DFT results

Within r²SCAN, AgB$_2$Cu$_4$Pd$_{11}$ (space group Pm) (close pair) is found to have a shortest Ag–Ag distance of 2.784 Å.